r2SCAN meta-GGA run on Ba2MgIn (Cmcm) finished: resistivity times mean free path along worst axis = 78.1 ×10⁻¹⁶ Ω m², spin polarisation of current = 38 %
r2SCAN meta-GGA run on CuPtPd (I4mm, #107) finished: resistivity times mean free path along worst axis = 9.68 ×10⁻¹⁶ Ω m²
r2SCAN meta-GGA run on Rh5Ni6Mn (Immm, #71) finished: resistivity times mean free path along worst axis = 10.0 ×10⁻¹⁶ Ω m², spin polarisation of current = 51 %
r2SCAN meta-GGA run on LaYZn2Ga2 (P3m1) finished: resistivity times mean free path along worst axis = 158 ×10⁻¹⁶ Ω m²
r2SCAN meta-GGA run on Ni9ScCa2 (R-3m, #166) finished: resistivity times mean free path along worst axis = 19.0 ×10⁻¹⁶ Ω m², spin polarisation of current = 8 %
r2SCAN meta-GGA run on Zr2Hf2N3 (C2/m, #12) finished: resistivity times mean free path along worst axis = 20.0 ×10⁻¹⁶ Ω m²
r2SCAN meta-GGA run on V8Ta3Zr (P3m1, #156) finished: resistivity times mean free path along worst axis = 17.9 ×10⁻¹⁶ Ω m²
r2SCAN meta-GGA run on BaSrIn4 (P-6m2) finished: resistivity times mean free path along worst axis = 435 ×10⁻¹⁶ Ω m²